DFT results

* Ga2AlBAs4 (P3m1), (11-20) surface, 9.6 Å film: HSE ionization energy 5.39 eV
* rhombohedral ZrMgN2(11-20) surface (R-3m), 6.4 Å thick film: rVV10 ionization energy 4.25 eV
* Ruddlesden-Popper Ba2SnO4 (I4/mmm), (001) surface, 13.3 Å film: GGA-PBE ionization energy 3.27 eV
* Nb2O5, neutral missing niobium atom (5-fold site) in a sheet, 28-atom supercell: HSE (remark: doubtful) ionization energy 9.65 eV
* rhombohedral CsBrF6(11-20) surface (R-3), 11.9 Å thick film: GGA-PBE ionization energy 8.21 eV
* wurtzite ZnTe(10-10) surface (P6_3mc), 7.4 Å thick film: HSE06@PBE ionization energy 5.67 eV; vs experiment: ZnTe (phase not stated): ionisation energy = 5.76 eV (photothreshold)
* trigonal SnGe3(11-20) surface (P3m1), H-passivated thin film, t = 8.3 Å: r²SCAN ionization energy 4.78 eV
* trigonal AlB2P2Sb(11-20) surface (P3m1), 7.2 Å thick film: rSCAN ionization energy 5.13 eV